DFT results

formula & symmetry & theory & cell volume per atom [Å³/atom] \\
\hline
ScBaRbGe2O7 & P21/m, no. 11 & DFT-r2SCAN & 15.1 \\